First-principles data

We ran DFT (LDA) on In_Hf in Hf1 Te2 (P3̄m1, no. 164) (substitution level 1/9) (remark: doubtful: it includes the strain energy of another functional's geometry) and found that its substitution energy E_sub is 2.63 eV. When C_N (site 3 of 8) in Ge3 N8 Si3 (Pm, no. 6) (substitution level 1/16) is calculated with DFT-PBE (remark: doubtful: it includes the strain energy of another functional's geometry), the substitution energy E_sub is 3.11 eV. We ran DFT-PBE on a vanadium-on-scandium substitution in rock-salt ScN (Fm3̄m, no. 225) (substitution level 1/16) and found that its substitution energy E_sub is 2.07 eV. When N substituting for C in HfWCGe (R3m) (1 in 7) is calculated with DFT-PBEsol, the substitution energy E_sub is -0.62 eV. We ran DFT-PBE on Sb_Zn in Cd1 Mg2 S4 Zn1 (I4̄2m, no. 121) ((001)-oriented, in-plane biaxial strain of +1.2%, 1 of 4 sites doped) and found that its substitution energy E_sub is 3.39 eV. When P substituting for O in alpha-Al2O3 (R-3c) (1 in 24) is calculated with DFT-PBEsol (remark: doubtful: it includes the strain energy of another functional's geometry), the substitution energy E_sub is 10.31 eV. When Ag_Mg in cubic Mg₂Si (substitution level 1/32) is calculated with DFT (LDA) (remark: doubtful: it includes the strain energy of another functional's geometry), the substitution energy E_sub is 0.61 eV. We ran DFT-r2SCAN on In substituting for Ti in TiRuO4 (Cmmm) (1 in 4) (remark: doubtful: it includes the strain energy of another functional's geometry) and found that its substitution energy E_sub is 5.09 eV. We ran PET-MAD-S 1.6 (machine-learned potential) on Bi_Pb in Cd1 Pb1 S2 (R3̄m, no. 166) (substitution level 1/7) and found that its substitution energy E_sub is 0.85 eV. When B_N in N1 Ti1 (substitution level 1/16) is calculated with MACE-MPA-0 (machine-learned potential), the substitution energy E_sub is 1.92 eV. We ran revTPSS on Hg_In in Al1 As1 In1 P1 (R3m, no. 160) (substitution level 1/7) (remark: doubtful: it includes the strain energy of another functional's geometry) and found that its substitution energy E_sub is 1.56 eV. When In_Zn in Se3 Te1 Zn4 (P4̄3m, no. 215) (substitution level 1/16) is calculated with DFT-r2SCAN (remark: doubtful: it includes the strain energy of another functional's geometry), the substitution energy E_sub is 1.42 eV.